RuCr₂Nb₃ in P4/mmm, No. 123 by r²SCAN → field gradient Vzz (Cr) 1.37 ×10²¹ V/m², field gradient's asymmetry (Cr) 0.00, quadrupole coupling size (Cr) 4.98 MHz, highest NQR line (Cr) 2.49 MHz, field gradient Vzz (Ru) -2.29 ×10²¹ V/m², field gradient's asymmetry (Ru) 0.00
SnK₂O₂ in P2₁2₁2₁, No. 19 by HSE → calculated band gap 3.17 eV
HfIn₂I₄Br₂ in C2/m, No. 12 by r2SCAN+rVV10 → electrons per atom (filled shells, In 5s) 2.0, band centre from the valence band top (filled shells, In 5s) -2.53 eV, electrons per atom (filled shells, In 5p) 0.9, electrons per atom (filled shells, Hf 5d) 2.6, electrons per atom (filled shells, I 5p) 5.2, band centre from the valence band top (filled shells, I 5p) -1.76 eV
Zn₄PtRh₂ in I4/mmm, No. 139 by r²SCAN → colour CIELAB (L*) 83, colour CIELAB (a*) -2, colour CIELAB (b*) 4, colour CIELAB (C*) 4
Pt₃OsTh₂Si₄ in P-4m2, No. 115, 189Os Mössbauer spectrum by r²SCAN → isomer shift against a source of ¹⁸⁹Ir (Os) 0.36 mm/s
Co₂CeGe₂ in I4/mmm, No. 139 by r²SCAN → field gradient Vzz (Co) -1.29 ×10²¹ V/m², field gradient's asymmetry (Co) 0.00, quadrupole coupling size (Co) 13.1 MHz, highest NQR line (Co) 2.80 MHz, field gradient Vzz (Ge) 9.13 ×10²¹ V/m², field gradient's asymmetry (Ge) 0.00
Sr₂RaO₃ in P-3m1, No. 164 by r²SCAN → field gradient Vzz (Ra) -34.0 ×10²¹ V/m², field gradient's asymmetry (Ra) 0.00, field gradient Vzz (Sr) 2.62 ×10²¹ V/m², field gradient's asymmetry (Sr) 0.00, quadrupole coupling size (Sr) 19.3 MHz, highest NQR line (Sr) 3.22 MHz
SrGaIrO5 in C2/c by r²SCAN (remark: elastically unstable) → elastic constant (C46) 34.7 GPa